Q: What does r2SCAN+rVV10 give for Pbcn BiVO4(010) on F-43m BAs(110)?
A: The ideal work of separation is 1.16 J/m², the shortest film–substrate distance is 1.43 Å and the interfacial dipole shift is -0.488 eV.

Task: estimate the r2SCAN result for HfZr on a-HfO$_2$ (remark: a learned potential made the glass).
Answer: electrode work function (WF) after interface cleavage 3.45 eV and unrelaxed work of adhesion 4.10 J/m²

Task: estimate the r2SCAN+rVV10 result for a monoclinic Co$_2$Al$_9$(001)/tetragonal PrSF(001) stack (remark: this method failed a lab check: work of separation).
Answer: ideal work of separation 1.13 J/m²

Task: estimate the r2SCAN+rVV10 result for a cubic ScSb(100)/rhombohedral Ni$_3$Se$_2$(10$\bar{1}$1) stack, lattice match 2.
Answer: ideal work of separation 0.847 J/m², shortest film–substrate distance 2.53 Å and contact potential difference Φ(ScSb) − Φ(Ni$_3$Se$_2$) -0.350 eV

Q: What does r2SCAN+rVV10 give for Im-3m Li(110) on Pm-3m CoGa(111), fit 3?
A: The ideal work of separation is 2.44 J/m², the shortest film–substrate distance is 2.41 Å and the contact potential difference Φ(Li) − Φ(CoGa) is -1.30 eV.

Q: What does r2SCAN give for Sc$_4$ZrO (C2/m)?
A: The E$_f$ is -1.0 eV/atom.

Task: estimate the a dielectric-dependent hybrid + spin-orbit coupling result for β-AlIn$_{0.25}$Ga$_{0.75}$O$_3$/β-(Al$_{0.75}$In$_{0.25}$)$_2$O$_3$ (substrate: β-Ga$_2$O$_3$(010)).
Answer: conduction band offset E$_c$(β-(Al0.75In0.25)2O3) − E$_c$(β-AlIn0.25Ga0.75O3) 0.186 eV, theoretical bandgap of β-AlIn$_{0.25}$Ga$_{0.75}$O$_3$ 5.73 eV and theoretical bandgap of β-(Al0.75In0.25)2O3 6.08 eV

Q: What does r2SCAN+rVV10 give for an orthorhombic perovskite KNbO$_3$(010)/cubic GaAs(110) stack?
A: The ideal work of separation is 0.906 J/m², the shortest film–substrate distance is 1.98 Å and the interfacial dipole shift is -1.08 eV.

Q: What does r2SCAN+rVV10 with HSE06 band edges give for trigonal MgBr$_2$(0001) on tetragonal CuInS$_2$(101)?
A: The valence band offset E$_v$(MgBr$_2$) − E$_v$(CuInS$_2$) is -2.06 eV and the conduction band offset E$_c$(MgBr$_2$) − E$_c$(CuInS$_2$) is 2.21 eV.

Task: estimate the r2SCAN+rVV10 result for fluorite-structured CeO$_2$(111) covered by Pt(111) (remark: this method failed a lab check: a work of adhesion's change between two substrates).
Answer: ideal work of separation 1.42 J/m², effective work of adhesion min(W$_{sep}$, 2γ_metal) 1.42 J/m² and contact angle θ 109 °

Q: What does r2SCAN+rVV10 give for X2 oxyorthosilicate-structured Y$_2$SiO$_5$(001) covered by Re(0001) (remark: this method failed a lab check: a work of adhesion's change between two substrates)?
A: The ideal work of separation is 1.26 J/m², the effective work of adhesion min(W$_{sep}$, 2γ_metal) is 1.26 J/m² and the contact angle θ is 127 °.

Q: What does r2SCAN+rVV10 give for Fm-3m MgO(100) on Pn-3m Cu2O(110)?
A: The shortest film–substrate distance is 2.10 Å.

Task: estimate the r2SCAN+rVV10 result for X2 oxyorthosilicate-structured Y$_2$SiO$_5$(001) covered by Cr(110) (remark: this method failed a lab check: a work of adhesion's change between two substrates).
Answer: ideal work of separation 1.39 J/m², effective work of adhesion min(W$_{sep}$, 2γ_metal) 1.39 J/m² and contact angle θ 124 °

Task: estimate the r2SCAN+rVV10 result for Fm-3m Ag(100) on Fm-3m Cs2SnCl6(100), fit 4 (remark: this method failed a lab check: work of separation).
Answer: ideal work of separation 0.227 J/m²

Q: What does r2SCAN give for Ta2NiBe16 (R3m)?
A: The rigidity modulus is 160 GPa and the Young's modulus is 358 GPa.

Q: What does r2SCAN+rVV10 give for a cubic TiN(100)/monoclinic InTaO$_4$(110) stack?
A: The shortest film–substrate distance is 1.93 Å and the interfacial dipole shift is -1.40 eV.

Q: What does r2SCAN+rVV10 with HSE06 band edges give for R-3m TlSbTe2(10-14) on P4mm BaTiO3(100)?
A: The valence band offset E$_v$(TlSbTe$_2$) − E$_v$(BaTiO$_3$) is 3.05 eV and the conduction band offset E$_c$(TlSbTe$_2$) − E$_c$(BaTiO$_3$) is -0.118 eV.

Task: estimate the r2SCAN+rVV10 result for S-terminated 211 MAX-structured Ti$_2$SC(0001) covered by Cu(111).
Answer: ideal work of separation 1.89 J/m², effective work of adhesion min(W$_{sep}$, 2γ_metal) 1.89 J/m², contact angle θ 88.8 ° and film–substrate separation 2.12 Å

Task: estimate the evGW0 from r2SCAN result for MgZn2S3 (Cmc21).
Answer: minimum vertical QP gap in eigenvalue-only self-consistent GW with fixed W (evGW0) 4.60 eV

Q: What does r2SCAN+rVV10 give for a tetragonal HfSiS(001)/cubic RbCl(100) stack, lattice match 2 (remark: this method failed a lab check: work of separation)?
A: The ideal work of separation is 0.217 J/m².

Q: What does r2SCAN give for TiTaSi (Fmmm)?
A: The E$_f$ is -0.7 eV/atom.

Q: What does r2SCAN give for the Dy/In$_2$AsP(001) interface?
A: The interface energy per unit area is -3.53 J/m².

Task: estimate the r2SCAN+rVV10 result for Fm-3m Au(110) on Pna21 BiInO3(010), fit 2.
Answer: shortest film–substrate distance 2.16 Å and interfacial dipole shift 0.231 eV

Task: estimate the r2SCAN result for Hf$_3$SnO$_8$ (P$\bar{1}$).
Answer: E$_f$ -3.3 eV/atom